Simulation summary

Formula; System; Theory; Remark; Mean O-Ni ICOHP (added O bonded to 2 Al and 1 Ni) [eV]; Mean O-Ni bond order ICOBI (added O bonded to 2 Al and 1 Ni); Mean O-Al ICOHP (added O bonded to 2 Al and 1 Ni) [eV]; Mean O-Al bond order ICOBI (added O bonded to 2 Al and 1 Ni)
O-covered NiAl(110) at a coverage of 4.3 O atoms/nm², starting from the clean surface; 0.92 nm^2 surface supercell; r2SCAN+rVV10; from a provisional projection; -2.12; 0.27; -6.15; 0.60